DFT results

[r2SCAN+rVV10] clean anatase TiO₂(101) surface, S atom (bonded to H and C, and to Ti of the surface; donating an H bond to O) of intact adsorbed BuSH, coverage 0.86 per nm²: bond length S-H = 1.35 Å, bond length S-C = 1.83 Å, bond length S-Ti (to the surface) = 2.71 Å, hydrogen-bond length from H to its acceptor (donated to O) = 2.24 Å, height above the adsorbate-free surface's top heavy atom = 1.8 Å
[r2SCAN+rVV10] clean α-Al₂O₃(11̄02) slab, S atom (bonded to H and C, and to Al of the surface; donating an H bond to O) of intact adsorbed EtSH, coverage 0.82 per nm² (remark: at best metastable, as a reacted form is lower): bond length S-H = 1.39 Å, bond length S-C = 1.83 Å, bond length S-Al (to the surface) = 2.44 Å, hydrogen-bond length from H to its acceptor (donated to O) = 1.75 Å, height above the adsorbate-free surface's top heavy atom = 2.0 Å